Simulation summary

| compound | space group | theory | result |
|---|---|---|---|
| La5Rh2Ga5 | C2/m | DFT (r2SCAN) | states at the Fermi level per eV per atom of its element (La 5d) 0.76; states at the Fermi level per eV per atom of its element (La 4f) 0.11; states at the Fermi level per eV per atom of its element (Rh 4d) 0.56; states at the Fermi level per eV per atom of its element (Ga 4s) 0.036; states at the Fermi level per eV per atom of its element (Ga 4p) 0.66 |
| LaAgGa | Pmma, #51 | DFT (r2SCAN) | states at the Fermi level per eV per atom of its element (La 5d) 0.97; states at the Fermi level per eV per atom of its element (La 4f) 0.10; states at the Fermi level per eV per atom of its element (Ag 4d) 0.048; states at the Fermi level per eV per atom of its element (Ga 4s) 0.025; states at the Fermi level per eV per atom of its element (Ga 4p) 0.46 |
| Zr6MnBi2 | P-62m, #189 | DFT (r2SCAN) | states at the Fermi level per eV per atom of its element (Zr 4d) 0.67; states at the Fermi level per eV per atom of its element (Mn 3d) 0.45; states at the Fermi level per eV per atom of its element (Bi 6s) 0.004; states at the Fermi level per eV per atom of its element (Bi 6p) 0.061 |
| Lu5Pd2Sb | I4/mcm, #140 | DFT (r2SCAN) | states at the Fermi level per eV per atom of its element (Lu 5d) 0.52; states at the Fermi level per eV per atom of its element (Lu 4f) 0.001; states at the Fermi level per eV per atom of its element (Pd 4d) 0.089; states at the Fermi level per eV per atom of its element (Sb 5s) 0.017; states at the Fermi level per eV per atom of its element (Sb 5p) 0.093 |
| ordered YSb0.8P0.2 | I4/mmm, #139 | r2SCAN+rVV10 | states at the Fermi level per eV per atom of its element (Y 4d) 0.13; states at the Fermi level per eV per atom of its element (Sb 5s) 0.001; states at the Fermi level per eV per atom of its element (Sb 5p) 0.084; states at the Fermi level per eV per atom of its element (P 3p) 0.043 |
| TiPdAu4 | P21/m, #11 | DFT (r2SCAN) | states at the Fermi level per eV per atom of its element (Ti 3d) 1.62; states at the Fermi level per eV per atom of its element (Pd 4d) 0.31; states at the Fermi level per eV per atom of its element (Au 5d) 0.10 |
| La3Zn7Ga4 | C2/m | DFT (r2SCAN) | states at the Fermi level per eV per atom of its element (La 5d) 0.49; states at the Fermi level per eV per atom of its element (La 4f) 0.074; states at the Fermi level per eV per atom of its element (Zn 3d) 0.008; states at the Fermi level per eV per atom of its element (Ga 4s) 0.025; states at the Fermi level per eV per atom of its element (Ga 4p) 0.27 |
| PtSn2 | P21/c, #14 | DFT (r2SCAN) | states at the Fermi level per eV per atom of its element (Pt 5d) 0.15; states at the Fermi level per eV per atom of its element (Sn 5s) 0.053; states at the Fermi level per eV per atom of its element (Sn 5p) 0.47 |
| YCu2P2 | P-3m1, #164 | DFT (r2SCAN) | states at the Fermi level per eV per atom of its element (Y 4d) 0.31; states at the Fermi level per eV per atom of its element (Cu 3d) 0.32; states at the Fermi level per eV per atom of its element (P 3p) 0.60 |
| ScNiPdZn | F-43m | DFT (r2SCAN) | states at the Fermi level per eV per atom of its element (Sc 3d) 0.68; states at the Fermi level per eV per atom of its element (Ni 3d) 0.66; states at the Fermi level per eV per atom of its element (Pd 4d) 0.22; states at the Fermi level per eV per atom of its element (Zn 3d) 0.009 |
| FeRh5Ga4 | P4/mmm, #123 | DFT (r2SCAN) | states at the Fermi level per eV per atom of its element (Fe 3d) 0.70; states at the Fermi level per eV per atom of its element (Rh 4d) 0.33; states at the Fermi level per eV per atom of its element (Ga 4s) 0.048; states at the Fermi level per eV per atom of its element (Ga 4p) 0.11 |
| FeNi7 | Fm-3m, #225 | DFT (r2SCAN) | states at the Fermi level per eV per atom of its element (Fe 3d) 0.33; states at the Fermi level per eV per atom of its element (Ni 3d) 0.82 |